Calculated properties

[r²SCAN + T-matrix and Boltzmann transport] aluminum arsenide (AlAs), aluminum monovacancy (V_Al), charge -3, no free-carrier scattering, 1e20 defects/cm³ (remark: this method missed its lab check on dopants that give free carriers; the defect's scattering is probably a little low; the change in the bonds probably reaches beyond the atoms calculated; a lower structure may have been missed; this charge state may not be the stable one): relative decrease in lattice thermal conductivity κ_L at 300 K = 70 %, defect-induced thermal resistivity at 300 K = 24 m K/kW
[GGA-PBEsol] Pca2_1 HfO2:(Al,Ti) with 6.25% Al and 3.12% Ti on the cation sublattice and 1.56% charge-compensating V_O on the O sublattice, stress-free, one quasi-random Hf29Al2TiO63 cell (remark: not checked against measurements; uncertain, as one strain is very soft): VRH bulk modulus = 201 GPa, shear modulus G (VRH) = 91 GPa
[r²SCAN] TaC(001)/m-HfO2(001)/TaC(001) stack with an interstitial H, 3.8 Å inside the electrode from interface 2, 7.5×10¹³ per cm² (remark: one site in one model): nearest-neighbour distance of the H atom (H–C) = 1.12 angstrom, atoms-in-molecules (AIM) net charge on the hydrogen atom = -0.18 e
[r²SCAN-D4//ωB97X-D3(BJ)] the gas-phase dissociative ionization e⁻ + GeCl3(SMe) → GeCl3⁺ + SMe + 2 e⁻ (remark: not checked against measurements): reaction threshold energy from thermochemistry at 0 K = 11.47 eV
[B2GP-PLYP-D3(BJ)//ωB97X-D3(BJ)] gas-phase dissociation HNEtMe → CH2NHMe + CH3, parent molecule: ethylmethylamine (remark: not checked against measurements): BDE(0 K) = 3.34 eV
[ωB97M-V//ωB97X-D3(BJ)] gas-phase dissociation ZnF(acac)⁺ → Zn(acac)⁺ + F, acac: acetylacetonato (remark: not checked against measurements): dissociation energy D_0 = 3.29 eV
[r²SCAN] Cu [Fm-3m], Al migration by the vacancy mechanism, on Cu's site, paired with a vacancy of Cu: net Bader charge of the Al atom in the transition state = 1.70 e, local magnetic moment on Al in the transition state = 0.0 Bohr magnetons, transition-state relaxation volume = 0.5 Å³, d_min(Al-Cu) at the TS = 2.48 angstrom
[r²SCAN on r²SCAN+rVV10 geometries] HfO2(-111) (monoclinic, hydroxylated, 2.3 terminal OH nm⁻² + 2.3 bridging OH nm⁻²), C atom (bonded to 3 H and C) of intact adsorbed butanal, coverage 0.76 per nm² (remark: a bond of the surface opens): net Bader charge of the carbon atom in the ground state = 0.02 e, q_Bader(C) with the core hole (hole charge included) = -1.12 e, number of electrons gained by the adsorbate on core-hole formation from Bader analysis, which overestimates the charge transfer = 0.12
[rev-vdW-DF2] adsorbed CH2CHC on the Si termination of C49-TiSi2(021) (indexed with a < c < b): d_min(C–Si), adsorbate C to surface Si = 1.87 angstrom, d_min(C–Ti), adsorbate C to surface Ti = 2.20 angstrom, longest C-C bond length in the adsorbate = 1.50 angstrom, longest C-H bond length in the adsorbate = 1.11 angstrom
[r²SCAN] HZO (HfZrO4) [Pc, no. 7], substitutional rhodium impurity at the hafnium site, polar orthorhombic phase, Hf and Zr in alternate (001) planes, charge -3: ⟨q_Bader⟩ over 2 O atoms at 2.0 Å from the defect centre = -1.22 e, ⟨q_Bader⟩ over 2 O atoms at 2.1 Å from the defect centre = -1.25 e, Bader effective charge of an individual Zr atom at a distance of 2.7 Å from the defect center = 2.58 e, Bader effective charge of an individual Zr atom at a distance of 2.8 Å from the defect center = 2.60 e, Bader effective charge of an individual O atom at a distance of 2.9 Å from the defect center = -1.27 e, Bader effective charge of an individual O atom at a distance of 3.0 Å from the defect center = -1.33 e
[ωB97M-V//PBE0-D3(BJ)] gas-phase reaction SnCl3(OH) → SnCl3 + OH (remark: not checked against measurements): BDE at 298 K = 353.8 kJ mol⁻¹, free energy change ΔG for the reaction at 298 K, 1 bar = 313 kJ mol⁻¹, free energy change ΔG for the reaction at 500 K, 1 bar = 284 kJ mol⁻¹, free energy change ΔG for the reaction at 700 K, 1 bar = 256 kJ mol⁻¹
[harmonic transition-state theory on RPBE//rev-vdW-DF2] reaction Ru(C2H5)Cp(CO)2* + O* → Ru(C2H4)Cp(CO)2* + OH* on Ru(0001) precovered with 7.5 O per nm², 1.59 nm² cell (remark: an adsorbed state may be short-lived; may be too fast, as any rise to the separated fragments isn't counted): log₁₀(k_1/s⁻¹), forward step, per site with θ = 1 for each adsorbed reactant, T = 200 °C = -5.3, log₁₀(k_1/s⁻¹), forward step, per site with θ = 1 for each adsorbed reactant, T = 300 °C = -2.1, log₁₀(k_1/s⁻¹), forward step, per site with θ = 1 for each adsorbed reactant, T = 400 °C = 0.2
[binary-encounter-Bethe (BEB) theory on Hartree-Fock orbitals with an ωB97M-V threshold] gaseous RhCp(CO)(N2), name: carbonyl(cyclopentadienyl)(dinitrogen)rhodium (remark: not checked against measurements; Hartree-Fock's electronic state may differ from DFT's): ⟨σ_ion v⟩ for Maxwellian electrons at kT_e = 2 eV = 9.7e-16 m³/s, ⟨σ_ion v⟩ for Maxwellian electrons at kT_e = 3 eV = 5.6e-15 m³/s, ⟨σ_ion v⟩ for Maxwellian electrons at kT_e = 5 eV = 2.9e-14 m³/s, ⟨σ_ion v⟩ for Maxwellian electrons at kT_e = 10 eV = 1.4e-13 m³/s
[r²SCAN] amorphous In-Ga oxide (In:Ga = 3:1) (remark: a learned potential made the glass): 2-fold coordinated O fraction = 0 %, 3-fold coordinated O fraction = 44 %, 4-fold coordinated O fraction = 55 %, 5-fold coordinated O fraction = 0 %
[r²SCAN-D4/SMD//B3LYP-D4] GeH(GeH3)2-H oxidation at the Ge-H bond (Ge cluster model, oxidant: HO2⁻, solvent: water), no further explicit waters, etchant at 1 mol/L, one-step oxidation (remark: this method missed its lab check; the change with temperature is unreliable; B3LYP-D4 and ωB97M-V disagree, so the saddle may be misplaced; with so few waters the separated reactants lie too high, so the etchant seems too reactive; ωB97M-V's barriers for Ge and SiGe are far above those from measured etch rates): log₁₀(k_TST/s⁻¹) per bond (80 °C, [etchant] = 1 M) = 4.2
[HSE] oxygen vacancy complexed with 2 H in the vicinity of the interface of amorphous Al2O3 with bixbyite-type In2O3(001), 5.2 Å into the amorphous Al2O3 from interface 1 (remark: one site in one model; the defect moves or rebonds away from this site; not checked against measurements): binding energy (positive if bound) relative to 2 separate atoms of interstitial H 4.9 Å into the amorphous Al2O3 (Fermi level at the CBM of bixbyite In2O3) = 0.93 eV
[ωB97X-D3(BJ)] the gas-phase abstraction Ir(MeCp)(chd) + CH3 → Ir(cyclo[CH2CHCHCHCHCH])(MeCp) + CH4, chd: 1,3-cyclohexadiene: r(C–H) of the reacting bond in the first reactant = 1.11 angstrom, Mayer bond index for the C-H bond that reacts in the first reactant = 0.93, Hirshfeld atomic charge on iridium in reactant 1 = 0.15 e, C Hirshfeld charge (reaction site, first reactant) = -0.08 e
[PW6B95-D3(BJ)//ωB97X-D3(BJ)] the gas-phase reaction Hf(N(CH3)2)3Cp + SiH3OH → Hf(N(CH3)2)2(OSiH3)Cp + HN(CH3)2, second reactant: a molecular model of a lone silanol, in its smallest model; surface modeled: silica (remark: not checked against measurements): ΔH_rxn at 298 K = -95.9 kJ mol⁻¹
[PBE0-D3(BJ)/SMD//B3LYP-D4] Si(OH)3-OSiH3 + OH⁻ + N(CH3)4⁺ reaction (aqueous, Si-O cleavage, SiO2 cluster model), 3 further explicit waters, etchant at 1 mol/L, its parts already together, associative path (remark: this method missed its lab check; the change with temperature is unreliable): lg(k/s⁻¹) per bond from Eyring theory at 80 °C and c(preassociated etchant) = 1 mol/L = 3.9
[transition-state theory on optB88-vdW//r²SCAN+rVV10] bare TiN(100), reaction [C5H7O2]* + Ru(dmbd)(CO)3 → [C5H7O2]Ru(dmbd)(CO)2* + CO (Ru(dmbd)(CO)3 = tricarbonyl(2,3-dimethylbutadiene)ruthenium) at a full inhibitor layer of acetylacetone (enol) (bound by Hacac → C5H7O2* + ½ H2; 3.4 per nm²), 1.78 nm² cell, gas at 10 Pa (remark: not checked against measurements; from a constrained structure, not a true saddle; its electronic state is in doubt; with estimated vibrations): lg(k/s⁻¹) for the reaction starting from the adsorbed state, 250 °C = -40.8
[CCSD(T)//ωB97X-D3(BJ)] gas-phase dissociative electron attachment e⁻ + 1-C6H12 → CH3CH2CH2CHCHCH2⁻ + H, parent molecule: 1-hexene (remark: not checked against measurements): reaction threshold energy from thermochemistry at 0 K = 3.07 eV
[HSE] interstitial oxygen near the interface between amorphous HfO2 and the underlying amorphous InGaZnO4, 0.5 Å into the amorphous HfO2 from interface 1, bonded to 1 O + 1 Zn at charge +2, bonded to 1 Hf + 1 In + 1 Zn at charge -2 (remark: one site in one model; one charge is only metastable; the glass itself may hold the carrier; its depth differs with its charge; this method missed its lab check; includes rebonding): configuration-coordinate difference ΔQ between the 0 and -1 charge states = 14.9 amu^½ Å
[r²SCAN+rVV10] clean Si(001)-2×1, with one Sb atom just under the site, reaction SiH3CH3(g) → SiH2CH3* + H* (dissociative adsorption) at the two atoms of one dimer (bare Si and bare Si), 2.36 nm² cell: zero-point energy correction to the activation energy from the adsorbed state = -0.02 eV, ZPE correction to the transition state energy, referenced to the separated reactants = 0.01 eV, zero-point vibrational contribution to ΔE_ads in the pre-reaction state = 0.03 eV, ΔZPE of reaction (separated reactants → product) = 0.05 eV
[PBE0-D3(BJ)//ωB97X-D3(BJ)] e + CHFI → F + CHI+ + 2e (dissociative ionization, gas phase) (remark: not checked against measurements): reaction threshold energy from thermochemistry at 0 K = 13.50 eV
[r²SCAN+rVV10] clean germanium (001) surface with a 2×1 reconstruction, neutral Ga atom on Ge's site, 1.28 nm² cell: average gallium–host bond length in the first atomic layer of the surface = 2.50 angstrom, mean Ga–host bond distance with Ga in the 2nd atomic layer = 2.46 angstrom, mean length of the Ga atom's bonds to the host (in the third atomic layer (between the dimer rows)) = 2.46 Å, mean length of the Ga atom's bonds to the host (in the third atomic layer (under a dimer row)) = 2.49 Å, mean length of the Ga atom's bonds to the host (in the fourth atomic layer (between the dimer rows)) = 2.45 Å, mean length of the Ga atom's bonds to the host (in the fourth atomic layer (under a dimer row)) = 2.43 Å
[LAK] Sc-Pt-In compound ScPtIn [P-62m, no. 189], r2SCAN structure: a-axis ρ₀λ figure of merit in the constant-mean-free-path approximation = 21.0 ×10⁻¹⁶ Ω m², ρλ along the c axis at constant λ = 9.49 ×10⁻¹⁶ Ω m², ρλ product (constant mean free path, from the direction-averaged conductivity) = 15.0 ×10⁻¹⁶ Ω m²
[DD-r²SCAN] beta-Ga2O3 [C2/m], C on O's site, on the O site with 3 Ga neighbours at a mean 1.91 Å, net spin 0 μB at charge +4 and 1 μB at charge +3, in a metastable form at charge +4 (remark: it has rearranged away from the named sites; one charge is never the lowest (negative U); an unsure charge correction; such values missed their lab check): vertical photoluminescence energy for electron capture at charge +4 = 1.09 eV, vertical electron photoionization energy of the defect in charge state +3 = 4.35 eV
[LAK on r²SCAN geometries] amorphous InGaZnO4 quenched at 270 K/ps, O atom (bonded to 2 In and 1 Ga; 3.19 Å from the defect) at an O vacancy (charge +2; the missing O was bonded to 2 In, 1 Ga and 1 Zn; nearest metals In at 2.3 Å, Zn at 2.5 Å, In at 3.0 Å, Ga at 3.3 Å and Ga at 3.4 Å) (remark: such values missed their lab check; a learned potential made the glass; includes a lasting rearrangement of the glass): ¹⁷O quadrupole coupling C_Q (eQV_zz/h) = 5.40 MHz
[rev-vdW-DF2//r²SCAN+rVV10] amorphous TiO2 film surface with an areal OH density of 4.1/nm², MoO2Cl2 adsorbed on a full inhibitor layer of bis(dimethylamino)dimethylsilane (bound by SiMe2(NMe2)2 + H* → SiC4H12N* + C2H7N; 2.0 per nm²), less one molecule per cell,, 1.46 nm² cell (remark: not checked against measurements; one patch of a glass that a learned potential made): molecular E_ads, negative for exothermic adsorption = -0.83 eV
[rev-vdW-DF2] antiparallel bilayer of MgCl2 on H-MoTe2 midway between AbA BaC and AbA CbA stacking, sites lettered from the bottom, anions in capitals, strained to a common lattice (remark: not checked against measurements): ΔV (top vacuum − bottom vacuum) = 163.6 mV
[r²SCAN+rVV10//rev-vdW-DF2] cleavage of fluorine from surface-bound SiH2F, with SiH2 and F both staying adsorbed, on Mo3Si(110) terminated by silicon (remark: not checked against measurements): reaction energy at infinite separation of the adsorbed species = 0.04 eV
[r²SCAN+rVV10] Al(111) + 7.3 Br/nm² (adsorbed on the bare surface), 0.83 nm² cell (remark: a rebuilt layer, which a real surface needn't reach; from a provisional projection): avg. ICOHP (Al–Al back bonds, intact), before modification, surface Al binding 1 added Br = -1.95 eV, mean ICOHP of remaining aluminum–aluminum back bonds after the modification at surface Al attached to 1 added Br = -1.91 eV